We ran ωB97M-V//r²SCAN+rVV10 on the reaction Hf(acac)2* + Hacac(g) → Hf(acac)3* + H* (on O) at a top Hf atom (originally bonded to 6 O) on bare monoclinic HfO2(-111) (1.31 nm² cell) (remark: not checked against measurements; a state may be metastable; crowded by its periodic images; the last uptake includes an O atom's return to its site) and found that its ligand uptake energy (negative = exothermic) is -0.27 eV.

We ran r²SCAN+rVV10 on the reaction Fe* + Cl* + Hacac(g) → Fe(acac)* + HCl(g) at a top Fe atom (originally bonded to 5 Cl) on FeCl2 surface with (10-14) orientation (1.50 nm^2 surface supercell) (remark: not checked against measurements) and found that its ligand uptake energy (negative = exothermic) is 0.05 eV.